{"formula": "I1 Li6 N1 O5", "sg": "F-43m", "xc": "r²SCAN+D3(BJ)-ATM", "volume [Å³ per atom]": 10.6}